Computed values

Crystal  Case  Method  Length of the newly formed O-Si bond in the product [Å]
α-cristobalite SiO2(101) with 4.9 F per nm²  ligand transfer F* + B(OCH3)3 → OCH3* + BF(OCH3)2, which hands OCH3 to a top Si atom (originally bonded to 3 O and 1 F), 1.63 nm² cell  r²SCAN+rVV10  1.60